Crystal & System & Functional & Remark & On-site force constant of Cr (softest direction) [eV/Å²] & On-site force constant of Cr (intermediate direction) [eV/Å²] & On-site force constant of Cr (stiffest direction) [eV/Å²] \\
\hline
3C-GaP & $\mathrm{Cr_{Ga}}$ center, defect charge -1, spin magnetic moment 4 μ$_B$ & DFT-PBEsol & rough, as its electronic state depends on the k-points; sensitive to a small gap between the defect's levels & 9.9 & 9.9 & 12.0 \\